{"formula": "monoclinic TiZrPbCaO₆", "sg": "Pm, No. 6", "xc": "r²SCAN", "remark": "doubtful: it includes the strain energy of another functional's geometry", "alloy formation enthalpy from the Pmm2 parent compounds CaPbTi₂O₆ and CaPbZr₂O₆ [meV atom⁻¹]": 7.651}